We ran rev-vdW-DF2//r2SCAN+rVV10 on SiMe2(NMe2)2 adsorbed on bare α-quartz SiO2(0001), closed by siloxane bridges (adsorbed without dissociation, 0.70/nm²) (remark: not checked against measurements) and found that its adsorption energy (negative if bound) is -0.44 eV.